DFT results

Cu4Ge2HgSe6Te2Zn [No. 38]
functional: optB88-vdW
remark: doubtful: it includes the strain energy of another functional's geometry
formation energy referenced to the Amm2 phases of Cu2HgGeSe3Te and Cu2ZnGeSe3Te: 10.05 meV/atom